DFT results

[DFT (r2SCAN)] Al self-diffusion along the Σ3 (112)[1-10] symmetric tilt grain boundary in fcc Al (remark: this method missed its lab check): formation energy of the Al vacancy = 0.59 eV, formation energy of the Al self-interstitial = 0.91 eV
[DFT (r2SCAN)] Al self-diffusion along the coincidence interface of Al(111) with Ti-terminated TiN(111), 13:12 supercell match, relative rotation 16.1°, with the strain (-1.7% and -1.7%) applied to TiN (remark: this method missed its lab check; an idealized interface): formation energy of the Al vacancy = 0.60 eV, formation energy of the Al self-interstitial = 1.62 eV